We ran HSE06+D3(BJ)//r2SCAN+rVV10 on a 6-atom rhenium cluster on the bare (0001) face of β-Si3N4 (prior to any reaction with the substrate) (remark: the same calculation in r2SCAN+rVV10 missed its lab check; the surface is metastable, as it has a lower form) and found that its energy of the heaped or upright form less the flat-lying form is -0.07 eV.

When the reaction NiCp(NO)* → Ni(NO)* + (Cp)* on Ni-terminated δ-Ni2Si(100) (axes b < a < c) precovered with 7.6 H per nm² (1.05 nm² of surface per periodic cell) is calculated with harmonic transition-state theory on RPBE//rev-vdW-DF2 (remark: the layer rearranges into a higher form than its reference, and a lower one may exist; the barrier may be too high, as the path starts above the reactants' lowest state; may be too fast, as any rise to the separated fragments isn't counted), the log10 of the forward rate constant in s⁻¹ (200 °C) is -6.8, the log10 of the forward rate constant in s⁻¹ (300 °C) is -3.4 and the log10 of the forward rate constant in s⁻¹ (400 °C) is -1.0.

We ran r2SCAN on a Ga atom (bonded to 5 O; 2.34 Å from the defect) at interstitial H (charge +1; as a hydroxyl; nearest metals Ga at 2.3 Å, Ga at 2.4 Å, Ga at 2.5 Å, Ga at 2.6 Å and Ga at 3.4 Å) in amorphous ternary oxide containing gallium and zinc in a mole ratio of 5 to 1 (remark: not checked against measurements; a learned potential made the glass; includes a lasting rearrangement of the glass; without the cell's charged background, about 0.2 eV higher per unit of positive charge; with the core hole its sign may differ) and found that its initial-state Ga 1s binding-energy shift (relative to its element's mean in the defect-free film) is 0.60 eV and its initial-state Ga 1s binding-energy shift (relative to the same atom without the defect) is 0.22 eV.

We ran PBEsol on a single aluminum atom supported on bare m-ZrO2(-111) (remark: the same calculation in r2SCAN+rVV10 missed its lab check on barriers) and found that its hopping diffusion barrier in the easiest direction is 0.909 eV and its hopping diffusion barrier in the second easiest direction is 1.130 eV.

When the reaction SiCl2N(C(CH3)(NCH3))(CH3)* → SiClN(C(CH3)(NCH3))(CH3)* + Cl* on Ni/Si-terminated NiSi(010) (axes b < a < c) is calculated with optB88-vdW//rev-vdW-DF2 (remark: not checked against measurements), the reaction energy (each species adsorbed separately) is -0.33 eV.

When an O atom (bonded to 3 Ga at 1.89 to 1.97 Å) in amorphous Ga2O3 (defect-free, quenched sample 6) is calculated with HSE06 on r2SCAN geometries (remark: such values missed their lab check; a learned potential made the glass), the quadrupole coupling C_Q of ¹⁷O is 4.88 MHz.

We ran r2SCAN on an In atom (bonded to 6 O; to 5 O without the defect; 2.68 Å from the defect) at interstitial H (charge +1; as a hydroxyl; nearest metals Ga at 2.5 Å, Ga at 2.5 Å, Zn at 2.6 Å, In at 2.7 Å and In at 2.7 Å) in amorphous In-Ga-Zn oxide (In:Ga:Zn = 2:1:2) (remark: not checked against measurements; a learned potential made the glass; includes a lasting rearrangement of the glass; without the cell's charged background, about 0.2 eV higher per unit of positive charge; with the core hole its sign may differ) and found that its initial-state In 1s binding-energy shift (relative to its element's mean in the defect-free film) is 0.41 eV and its initial-state In 1s binding-energy shift (relative to the same atom without the defect) is 0.06 eV.

When an O atom (neighbours In at 2.14 Å (which has 4 O), In at 2.14 Å (4 O), In at 2.17 Å (6 O), Zn at 2.19 Å (4 O); 1.96 Å from the defect) at an O vacancy holding one H (charge -1; as H on metal; the missing O was bonded to 3 In and 1 Zn; nearest metals In at 2.0 Å, Zn at 2.2 Å, In at 2.3 Å, In at 2.3 Å and Ga at 3.0 Å) in amorphous In-Ga-Zn oxide (In:Ga:Zn = 3:1:1) is calculated with r2SCAN (remark: not checked against measurements; a learned potential made the glass; it may ionize in a larger cell; metals trap two of the electrons, and in HSE06 such forms are almost never as stable as charge +1; includes a lasting rearrangement of the glass; without the cell's charged background, about 0.2 eV higher per unit of positive charge; with the core hole its sign may differ), the initial-state O 1s binding-energy shift (relative to its element's mean in the defect-free film) is 0.08 eV and the initial-state O 1s binding-energy shift (relative to the same atom without the defect) is 0.65 eV.

We ran HSE06+rVV10 on r2SCAN+rVV10 geometries on one Ta atom on a suspended 1H-MoS2 monolayer having a single upper-face S vacancy, with 6% biaxial tensile strain (remark: the same calculation in r2SCAN+rVV10 missed its lab check) and found that its binding energy (at its deepest site, against the free atom, positive if bound) is 7.47 eV, its energy relative to the free atom (at the transition state for passing through) is -6.21 eV, its energy relative to an adatom on the pristine sheet (at its deepest site) is -0.92 eV and its energy relative to an adatom on the pristine sheet (at the transition state for passing through) is 0.33 eV.

When the elementary step SiH3OCH(CH3)2* → CH3CH(CH3)O* + SiH3* on Ti5Si3(0001) with mixed Si/Ti termination is calculated with rev-vdW-DF2 (remark: the program warned about an electronic state; the barrier may be too low, as DFT didn't follow the whole path; it probably has a faster way to split), the O-Si distance in the transition state (breaking bond) is 2.25 Å, the magnitude of the transition state's imaginary frequency (rigid slab) is 153 cm-1, the net Bader charge on the adsorbate in the transition state is -1.08 e and the zero-point correction to the forward barrier is -0.04 eV.

When an N vacancy with added 2 H near the interface of Al2O3 on GaN(0001) (0.9 Å into the GaN from interface 2, the N face, (000-1), of GaN against Al2O3) is calculated with r2SCAN (remark: one site in one model; the passivant doesn't stay bonded at the defect; includes a wider rearrangement of the stack; the defect moves or rebonds away from this site; an unsure charge correction; the same calculation in HSE06 missed its lab check), the transition level above valence band of GaN (+5/+3) is 0.10 eV.

We ran r2SCAN on Cr segregated at the Σ3 (111)[1-10] symmetric tilt grain boundary in fcc Cu (lowest-energy site, one solute atom per 0.66 nm²) and found that its shortest Cr-Cu distance from the solute is 2.56 Å, its Bader charge of the Cr solute is 0.75 e, its Hirshfeld magnetic moment of the Cr solute is 3.40 μB and its Voronoi volume of the Cr solute is 11.9 Å³.